## a free-standing (110) film of 6 cation layers cut from tetragonal (P42/nmc) HfO2, indexed on a 3.6 × 3.6 × 5.2 Å cell, with 1 NH3 taken up on each face per 26 Å² cell
r2SCAN on r2SCAN+rVV10 geometries results
remark: not checked against measurements; the film left that phase as it relaxed, and what it became depends on the search; sensitive to the arrangement of H
absolute vacuum-level difference between the two surfaces: 0.00 eV

## freestanding Hf0.5Zr0.5O2 membrane with (101) faces and 2 cation layers, derived from the tetragonal P42/nmc polymorph, indexed using lattice parameters 3.6, 3.6 and 5.2 Å, alternating planes of hafnium and zirconium, uptake of 4 H2O per 45 Å² cell on each face
LDA on r2SCAN+rVV10 geometries results
remark: not checked against measurements; sensitive to the arrangement of H
absolute vacuum-level difference between the two surfaces: 0.02 eV

## M-phase (P21/c) ZrO2 (110) film with 8 layers of metal ions and vacuum on both sides, 3 H2O adsorbed on each surface per 39 Å² cell
r2SCAN+rVV10 results
remark: not checked against measurements; sensitive to the arrangement of H
absolute vacuum-level difference between the two surfaces: 0.01 eV
ionization energy shift with respect to the bare film (referenced to the bulk band edge, average of both faces): 0.15 eV

## a free-standing (112) film of 6 cation layers cut from anatase (I41/amd) TiO2, with 1 NH3 taken up on each face per 29 Å² cell
PBEsol on r2SCAN+rVV10 geometries results
remark: not checked against measurements; sensitive to the arrangement of H
absolute vacuum-level difference between the two surfaces: 0.01 eV

## (100) slab in vacuum with 6 cation layers cleaved from bulk θ-Al2O3 (space group C2/m), 11.8 × 2.9 × 5.6 Å cell setting, 2×1 lateral supercell, uptake of 1 H2O per 33 Å² of each surface
r2SCAN on r2SCAN+rVV10 geometries results
remark: not checked against measurements; sensitive to the arrangement of H
absolute vacuum-level difference between the two surfaces: 0.01 eV

## free-standing GeO2(110) thin film (rutile, P42/mnm, 4 cation layers), 2×1 slab model with a 36 Å² cross section, 2 H2O added to each of its two faces
r2SCAN+rVV10 results
remark: not checked against measurements; sensitive to the arrangement of H
absolute vacuum-level difference between the two surfaces: 0.00 eV
ionization energy shift with respect to the bare film (referenced to the bulk band edge, average of both faces): -1.55 eV

## 10-cation-layer free-standing (11-20) slab of hexagonal wurtzite ZnO (P63mc), O → NH substitution, 1 per 29 Å² on each side
r2SCAN+rVV10 results
remark: not checked against measurements; sensitive to the arrangement of H
absolute vacuum-level difference between the two surfaces: 0.01 eV
ionization energy shift with respect to the bare film (referenced to the bulk band edge, average of both faces): -0.84 eV